First-principles data

At the r2SCAN meta-GGA level, SrZn2O3 (#71) shows a volume of 12 Å³ per atom.
According to MACE-MPA-0 (machine-learned potential), RbAgH2I4 (I222) has a formation energy of -0.6 eV per atom.
At the MACE-MPA-0 (machine-learned potential) level, Hg2Cu3 (#12) shows a shear modulus (Hill average) of 20.08 GPa, a Young's modulus (Hill average) of 55.83 GPa, a Poisson's ratio (Hill average) of 0.391, a longitudinal speed of sound in a polycrystal of 3.025 km/s, a transverse speed of sound in a polycrystal of 1.282 km/s and an elastic Debye temperature of 170.9 K.
According to PET-MAD-S 1.6 (machine-learned potential), Pb3HgTe4 (Cmmm) has a bulk modulus of 40 GPa.
According to WC, TiNbSi2As2 (#99) has a formation energy of -0.7 eV per atom.
According to HSE06 hybrid DFT, CdZnTe2 (#8) has a formation energy of -0.6 eV per atom.
According to HSE06 hybrid DFT, Ag3Cu (I4/mmm) has a bulk modulus of 94 GPa.
According to BLYP, In4GaAl3P8 (#115) has a volume of 25 Å³ per atom.
At the r2SCAN meta-GGA level, YAsO3 (R3m) shows a volume of 17 Å³ per atom.
According to DFT-LDA, In2AlGaS4 (#5) has a formation energy of -0.7 eV per atom.
At the PBE0 level, BeZnS2 (P-4m2) shows a calculated smallest direct gap of 4.930 eV.
At the PBEsol+D3(BJ)-ATM level, BaSnN2 (#122) shows a shear modulus (Hill average) of 32.92 GPa, a Young's modulus (Hill average) of 88.29 GPa, an elastic constant C11 of 210.4 GPa, an elastic constant C12 of 74.55 GPa, an elastic constant C13 of 66.56 GPa and an elastic constant C33 of 86.73 GPa.
According to HSE06 hybrid DFT, In3Ga3P4As2 (#156) has a calculated smallest direct gap of 0.960 eV and a hole mass (harmonic mean over directions) of 0.224 m_e.
According to vdW-DF-cx, Ba2CuO2F (R-3m) has a formation energy of -2.5 eV per atom.
At the evGW0@r2SCAN level, yttrium pyrogermanate (#12) (+1% (001) biaxial strain) shows a calculated smallest direct gap of 6.720 eV.
At the BLYP level, Zn2SnSiP4 (#82) shows an electron effective mass of 0.09 electron masses.